Computed values

r2SCAN meta-GGA run on Ba2Sr2MnFeTa2O12 in C2/m finished: D_calc = 7.13 g/cm^3, decomposition energy ΔE_d (compound minus competing phases) = 8 meV atom⁻¹, cohesive energy = 6.26 eV/atom
r²SCAN+U run on CaFeScO4 in P4122 finished: D_calc = 3.89 g/cm^3, decomposition energy ΔE_d (compound minus competing phases) = 101 meV atom⁻¹
r2SCAN meta-GGA run on Tl2InTaS5 in P21 finished: D_calc = 6.53 g/cm^3, decomposition energy ΔE_d (compound minus competing phases) = 42 meV atom⁻¹, cohesive energy = 4.06 eV/atom, DOS(E_F) = 0.16 per eV per atom
r2SCAN meta-GGA run on Ti3Al2O in P4132 finished: D_calc = 4.35 g/cm^3, decomposition energy ΔE_d (compound minus competing phases) = -48 meV atom⁻¹, cohesive energy = 5.30 eV/atom, DOS(E_F) = 0.37 per eV per atom